a ZrO2(101) slab (P42/nmc) (tetragonal structure, 17.8 Å slab, cut between atomic planes 1.17 Å apart, with O outermost on both sides, reconstructed in a cell of 3.60 × 12.70 Å) was studied in r²SCAN (remark: may be a surface state), where its ionization energy from the highest occupied level equals 7.26 eV.

The (10-10) surface of HfS2 (P-3m1) (1T polytype, 15.7 Å slab, relaxed in the 1×1 cell, cut between atomic planes 1.05 Å apart, with S outermost on both sides) was studied in r2SCAN+rVV10 (remark: may depend on the slab's thickness; may be a surface state), where its ionization energy from the highest occupied level equals 6.81 eV.